Simulation summary

| Crystal | Space group | System | Theory | Remark | Result |
|---|---|---|---|---|---|
| amorphous Nb2O5 | - | one Kr atom, at one cell's bottleneck, in a ring of 6 Nb and 6 O atoms, centred 2.06 Å from the nearest atom of the undisturbed glass, closest contact Kr to O 2.77 Å, at the transition state | r2SCAN+rVV10 | a learned potential made the glass; bonds of the glass change | QTAIM charge of Kr 0.02 e; maximum atomic displacement of the glass 0.87 angstrom; glass strain energy 0.56 eV |
| first transition state in the aqueous cleavage of the Si-O bond of Si(OH)3-OCH3 (a cluster model of deposited SiO2) by H3PO4 | - | 3 further explicit waters, etchant at 1 mol/L, associative path; at this point: Si-O forms | ωB97M-V/SMD//B3LYP-D4 | - | bond order (Wiberg) of the Si–O linkage to the departing fragment 0.63; net atomic charge of the silicon centre from intrinsic atomic orbitals 1.89 e; IAO-derived partial atomic charge on the O being displaced -0.72 e; Wiberg index of the developing Si···O bond 0.27 |
| Ge(111) with a single hydrogen atom chemisorbed on each first-layer germanium atom | - | etch step (*Ge)GeH2Cl + HF(g) + H2O(g) → *GeH + GeH2ClF(g) + H2O(g) (HF breaking the last Ge-Ge back bond, with H2O as the proton's relay), supercell cross-section 1.25 nm² | r2SCAN+rVV10 | not checked against measurements | pre-reaction coadsorption energy of the two molecules (negative values indicate binding) -0.83 eV; overall reaction energy (isolated reactants to isolated products) 0.09 eV; energy of reaction from infinitely separated reactants to surface-bound products prior to desorption -0.44 eV; energy change on desorption of both gaseous product molecules 0.53 eV |
| pristine tetragonal SrTiO3(001) with TiO2 termination | - | etch step Br2(g) → Br (on 1 O) + Br (on 1 Ti) (Br2 breaking its Br-Br bond), 1.21 nm^2 surface supercell | rev-vdW-DF2//r2SCAN+rVV10 | not checked against measurements | adsorption energy before reaction (negative if bound) -0.71 eV; reaction energy from the separated reactants to the product -0.61 eV |
| alpha-SnO | - | complex formed by Na at the Sn position and H in an interstitial position, charge 0, C1 symmetry, local vibrational mode: the 3rd highest of 3, a bend or wag of H across its bond to O | PBEsol at r2SCAN's lattice | - | harmonic wavenumber 761 1/cm |
| a-InGaO (In:Ga = 1:5) | - | Ga atom (neighbours O at 1.79, 1.83, 1.84 and 1.86 Å; nearest metal Ga at 2.71 Å; 2.2 Å from the defect) at an O vacancy (charge +2; the missing O was bonded to 1 In and 2 Ga; nearest metals Ga at 2.2 Å, Ga at 2.4 Å, Ga at 2.8 Å, Ga at 2.8 Å and In at 2.9 Å) | DFT-r2SCAN | not checked against measurements; a learned potential made the glass; without the cell's charged background, about 0.2 eV higher per unit of positive charge; with the core hole its sign may differ | Ga 1s binding energy shift in the initial-state approximation, relative to the Ga mean in the pristine film 0.12 eV; change in the atom's initial-state Ga 1s binding energy on introducing the defect 0.61 eV |
| AlSb (F-43m) with Zn replacing 1.56% of the Al atoms (2.7×10²⁰ cm⁻³) | - | periodic impurities in the neutral charge state, lattice vectors from r2SCAN+rVV10 before doping | DFT-r2SCAN | not checked against measurements | spin-orbit correction to the Fermi level's depth below the valence band maximum of the undoped host with rigid bands at the same hole density 0.101 eV |
| NiSi | Pnma | free-standing 0.84 nm thick (001) film, 12 atomic layers, both faces Si-terminated and cut 0.59 Å above the next Ni layer, with 5.9 Cl atoms/nm² adsorbed in an ordered layer on the top face, 300 K, current along [010] | DFT-r2SCAN | not checked against measurements | σ/σ_bulk in the constant relaxation time approximation with τ = τ_bulk 0.811 |